## GePN3 in Amm2
GGA-PBEsol results
mass density: 4.090 g/cm3
average nearest-neighbor distance ⟨d$_{NN}$⟩: 1.686 Å
lattice constant a: 2.828 Å
b lattice parameter: 5.229 Å
cell length c: 7.996 Å
average distance from the Ge site to its 5 nearest neighbors: 1.910 Å

## alpha-trisilicon tetranitride
r²SCAN results
mass density: 3.187 g/cm3
average nearest-neighbor distance ⟨d$_{NN}$⟩: 1.727 Å
lattice constant a: 7.751 Å
cell length c: 5.619 Å
average distance from the Si site to its 4 nearest neighbors: 1.735 Å
experimental value: density = 3.18 g/cm³ (α, ceramic, sintered), a = 7.818, c = 5.591 Å (α, single crystal, X-ray diffraction)

## monoclinic Ge$_{2}$Sb$_{2}$S$_{5}$ in No. 8
r²SCAN results
mass density: 4.077 g/cm3
average nearest-neighbor distance ⟨d$_{NN}$⟩: 2.453 Å
lattice constant a: 12.65 Å
b lattice parameter: 5.481 Å
cell length c: 8.943 Å
interaxial angle β in the conventional cell: 133.8 °

## rhombohedral Pb$_{6}$CdSe$_{2}$Te$_{5}$ in No. 160
GGA-PBE results
mass density: 5.880 g/cm3
average nearest-neighbor distance ⟨d$_{NN}$⟩: 3.001 Å
lattice constant a: 4.598 Å
cell length c: 99.53 Å
average distance from the Pb site to its 4 nearest neighbors: 3.130 Å

## CdSnO2 in P4mm
PBE+D3(BJ) results
mass density: 6.414 g/cm3
average nearest-neighbor distance ⟨d$_{NN}$⟩: 2.221 Å
lattice constant a: 3.968 Å
cell length c: 4.326 Å
average distance from the Cd site to its 4 nearest neighbors: 2.243 Å

## tetragonal ScSbO$_{4}$ in No. 82
GGA-PBEsol results
mass density: 2.429 g/cm3
average nearest-neighbor distance ⟨d$_{NN}$⟩: 1.890 Å
lattice constant a: 6.022 Å
cell length c: 8.697 Å
average distance from the Sb site to its 4 nearest neighbors: 1.877 Å

## BSi2N in Pmm2
GGA-PBEsol results
mass density: 3.094 g/cm3
average nearest-neighbor distance ⟨d$_{NN}$⟩: 1.783 Å
lattice constant a: 2.599 Å
b lattice parameter: 3.551 Å
cell length c: 4.708 Å
average distance from the Si site to its 4 nearest neighbors: 2.211 Å

## monoclinic ordered Sn$_{0.25}$Ge$_{0.75}$Se in No. 8
GGA-PBEsol results
mass density: 5.901 g/cm3
average nearest-neighbor distance ⟨d$_{NN}$⟩: 2.698 Å
lattice constant a: 11.38 Å
b lattice parameter: 7.990 Å
cell length c: 4.039 Å
interaxial angle β in the conventional cell: 91.09 °